Calculated properties

Calculations on the aqueous cleavage of the Si-O bond of Si(NH2)2(OH)-OSiH3 (a cluster model of silicon oxynitride) by H3PO4 with H3O⁺ (3 further explicit waters, etchant at 1 mol/L, its parts already together, associative path) with r2SCAN-D4/SMD//B3LYP-D4 (remark: this method missed its lab check; in ωB97M-V/SMD it lies below a neighboring minimum, so is no barrier from that side) yield a G_rel of the 4th TS (H transfer, 25 °C, zero at separated reactants) of -38.1 kJ/mol, a ΔG_TS6 relative to the separated reactants, H-transfer step, 25 °C of -85.3 kJ/mol and a ΔG of the seventh saddle point relative to separated reactants, transfer of H, 25 °C of -67.1 kJ/mol.
Calculations on the aqueous reaction Si(NH2)2F-NHSiH3 + H3PO4 + H3O⁺ (Si–N cleavage, silicon nitride cluster model) (associative reaction path, 1 M etchant as a preformed complex, 3 added explicit waters) with PBE0-D3(BJ)/SMD//B3LYP-D4 (remark: this method missed its lab check) yield a G_rel of the 4th TS (H transfer, 25 °C, zero at separated reactants) of -77.4 kJ/mol and a free energy of the sixth transition state (Si-N bond breaking) relative to the isolated reactants at 25 °C of -78.2 kJ/mol.
Calculations on the aqueous cleavage of the Si-Si bond of Si(OSiH3)2(SiH3)-SiH3 (a cluster model of silicon under its native oxide) by F⁻ (associative pathway, 3 additional explicit waters, etchant concentration 1 mol/L) with LC-ωPBE-D3(BJ)/SMD//B3LYP-D4 (remark: this method missed its lab check; in ωB97M-V/SMD it lies below a neighboring minimum, so is no barrier from that side) yield a G_rel of the 4th TS (H transfer, 25 °C, zero at separated reactants) of 72.6 kJ/mol.
Calculations on the aqueous cleavage of the Si-O bond of Si(OH)2F-OSiH3 (a cluster model of SiO2) by water (4 further explicit waters, in pure water, associative path) with PBE0-D3(BJ)/SMD//B3LYP-D4 (remark: this method missed its lab check) yield a Gibbs free energy of the fourth transition state (Si-O bond cleavage) relative to the separated reactants at 25 °C of 56.4 kJ/mol and a Gibbs free energy of the product complex relative to the separated reactants at 25 °C of 21.2 kJ/mol.
With ωB97M-V/SMD//B3LYP-D4, we obtain for the aqueous cleavage of the Ge-O bond of Ge(OH)3-OSiH3 (a cluster model of SiGe's oxide) by oxalic acid (associative pathway, 3 additional explicit waters, etchant concentration 1 mol/L) (remark: this method missed its lab check; in ωB97M-V/SMD it lies below a neighboring minimum, so is no barrier from that side) a G_rel of the 4th TS (H transfer, 25 °C, zero at separated reactants) of 4.9 kJ/mol and a ΔG_TS6 relative to the separated reactants, H-transfer step, 25 °C of 28.5 kJ/mol.
With PBE0-D3(BJ)/SMD//B3LYP-D4, we obtain for Si–N bond hydrolysis of the Si₃N₄ cluster model SiF3–N(SiH3)2 in water, assisted by CH₃COOH (associative pathway, 3 additional explicit waters, etchant concentration 1 mol/L) (remark: this method missed its lab check) a Gibbs free energy of the fourth transition state (Si-N bond cleavage) relative to the separated reactants at 25 °C of 15.4 kJ/mol and a Gibbs free energy of the product complex relative to the separated reactants at 25 °C of -11.9 kJ/mol.
With ωB97M-V/SMD//B3LYP-D4, we obtain for the aqueous cleavage of the Si-N bond of Si(NH2)3-NHBH2 (a cluster model of SiBN) by water (helped by H3PO4) (3 further explicit waters, etchant at 1 mol/L, associative path) (remark: this method missed its lab check) a Gibbs free energy of TS4 relative to the separated reactants (Si-O formation, H transfer) at 25 °C of -13.6 kJ/mol, a Gibbs free energy of the fourth intermediate (adduct) relative to the separated reactants at 25 °C of -88.0 kJ/mol, a G_rel (TS5, H transfer, 25 °C, zero at separated reactants) of -17.2 kJ/mol, a G_rel of the 5th intermediate (adduct, T = 25 °C, referenced to separated reactants) of -20.5 kJ/mol, a free energy of the sixth transition state (Si-N bond breaking) relative to the isolated reactants at 25 °C of -10.3 kJ/mol and a Gibbs free energy of the product complex relative to the separated reactants at 25 °C of -128.3 kJ/mol.
With PBE0-D3(BJ)/SMD//B3LYP-D4, we obtain for Si–N bond cleavage in SiF3-N(CH3)SiH3 (a cluster model of SiCN) by H3PO4 in aqueous solution (associative pathway, 3 additional explicit waters, etchant concentration 1 mol/L) (remark: this method missed its lab check; no saddle was found, so a constrained structure stands in for it) a G(TS4) − G(separated reactants) for Si–N cleavage with H transfer at 25 °C of 12.7 kJ/mol.